compound	system	functional	remark	result
W self-diffusion along the Σ19 (116)[1-10] symmetric tilt grain boundary in bcc W	-	r2SCAN	this method missed its lab check; may depend on the cell's width	activation energy in the easiest direction minus the bulk value -3.70 eV
Mo self-diffusion along the coincidence interface of Mo(110) with bcc Ta(110)	matched at 9:8 surface cells, rotated by 19.5°, Ta strained by 1.1% and 1.1%	r2SCAN	this method missed its lab check; an idealized interface; metastable, as the host can rebuild around the defect; the defect probably lies lower away from the interface; an atom of the conductor has entered the other material	activation energy in the easiest direction minus the bulk value 0.34 eV
GB diffusion of Re in the Σ5 (210)[001] symmetric tilt GB of fcc Ir	-	RPBE	the same calculation in r2SCAN missed its lab check; not relaxed in its magnetic state	activation energy in the easiest direction minus the bulk value -1.78 eV; Ea,gb(min) − Ea,bulk + ΔE_seg -1.84 eV
Rh self-diffusion along the Σ5 (001) twist grain boundary in fcc Rh	-	PBEsol	the same calculation in r2SCAN missed its lab check; may depend on the cell's width	activation energy in the easiest direction minus the bulk value -2.29 eV